Computed values

| Compound | Space group | Case | Method | Result |
|---|---|---|---|---|
| Nb3W3AlSn | R3, No. 146 | - | HSE06 | DOS within ~0.2 eV of E_F 0.276 states/eV per atom; G_Hill 95.44 GPa; isotropic Young's modulus in the Voigt–Reuss–Hill (VRH) scheme 250.1 GPa; stiffness matrix element C11 341.9 GPa; stiffness matrix element C12 149.6 GPa; stiffness matrix element C13 169.1 GPa |
| TaVN2 | Pmn21, No. 31 | - | PBEsol | DOS within ~0.2 eV of E_F 0.644 states/eV per atom |
| Ta2V3 | Fmmm, No. 69 | pressurized to 8 GPa | GAM | DOS within ~0.2 eV of E_F 1.472 states/eV per atom |
| Cr3C | Immm | - | r2SCAN | DOS within ~0.2 eV of E_F 0.965 states/eV per atom; average electron speed at the Fermi level 2.957 10⁵ m/s |
| Nb2CSb | P63/mmc | on the lattice of Hf2CSb | BLYP | DOS within ~0.2 eV of E_F 0.784 states/eV per atom |
| V2WSi6 | C222, No. 21 | - | r2SCAN | DOS within ~0.2 eV of E_F 0.421 states/eV per atom |
| Ti2InN | R-3m | on the lattice of Hf2InN | PBEsol | DOS within ~0.2 eV of E_F 0.635 states/eV per atom; average electron speed at the Fermi level 2.796 10⁵ m/s |
| Mg4AuCu | I422, No. 97 | - | PBEsol | DOS within ~0.2 eV of E_F 0.362 states/eV per atom |